## Si: silicon with 1 C, 1 P and 1 H added, and 1 Si removed, in charge state +2, structure edbccf
PBEsol results
energy referenced to the starting point: -2.35 eV